Simulation summary

rev-vdW-DF2 gives the reaction Sc(CH3NC(CH3)NCH2)(Me-amd)2* → Sc(Me-amd)2* + CH3NC(CH3)NCH2* on Sc/Si-terminated ScSi(010) (axes c < a < b) (Me-amd: N,N'-dimethylacetamidinate) a stretched Sc-N bond length in the TS geometry (bond breaking) of 3.22 angstrom, an imaginary frequency of the transition state (magnitude, rigid slab) of 63 cm-1, a net charge on the adsorbate at the saddle point (Bader partitioning) of -1.95 e and a ZPE correction to E_a,fwd of -0.08 eV.